First-principles data

formula & symmetry & method & average volume per atom [Å3/atom] \\
\hline
hexagonal ReKN$_2$ & P6$_3$/mmc, no. 194 & r2SCAN & 11.9 \\
triclinic BiPbKTeO$_6$ & P1, no. 1 & r2SCAN & 15.9 \\
cubic VAlO$_4$ & I-43d, no. 220 & r2SCAN & 18.0 \\
rhombohedral ordered CsSn$_{0.5}$Ge$_{0.5}$Br$_3$ & R3, no. 146 & r2SCAN+rVV10 & 36.2 \\
CoIr2Pd & R3m & r2SCAN & 13.7 \\
orthorhombic PdTa$_4$ & Fmmm, no. 69 & r2SCAN & 17.3 \\
trigonal VCa$_2$O$_3$ & P-3m1, no. 164 & HSE06 & 12.3 \\
CeMnSi & P4/nmm & r2SCAN & 21.0 \\
NbNi2Pd & P21/m & r2SCAN & 13.2 \\
Ti8Nb3SbO26 & P2/m & r2SCAN & 12.8 \\
hexagonal In$_2$Au$_6$Cu & P-62m, no. 189 & PBEsol & 17.4 \\
orthorhombic Pd$_3$ZnO$_6$ & Cmmm, no. 65 & r2SCAN & 11.0 \\
Zr6O & P-31m & r2SCAN & 20.5 \\
tetragonal Be$_3$Co$_2$Si & P4mm, no. 99 & r2SCAN & 9.0 \\
monoclinic ZrScLuCaS$_6$ & C2, no. 5 & r2SCAN & 24.2 \\
monoclinic Ga$_{18}$In$_{17}$MnAs$_{35}$Se & Pm, no. 6 & r2SCAN+rVV10 & 25.1 \\